Task: estimate the r2SCAN (VASP) result for oxygen on Ru(0001), after 30 L of O2 at 200 K.
Answer: adsorption energy of the last O atoms -2.06 eV and mean O adsorption energy -2.58 eV

Q: What does PET-MAD (a learned potential) give for oxygen on the Ir(111)-supported Rh monolayer following 1000 L O₂ exposure at 400 K?
A: The adsorption energy of the last O atoms is -1.63 eV and the mean O adsorption energy is -2.42 eV.